First-principles data

When PbTaS2 (No. 166) is calculated with r²SCAN, the theoretical density is 8.42 g/cc, the cohesive energy of the solid is 5.06 eV per atom and the DOS at the Fermi level is 0.402 per eV per atom.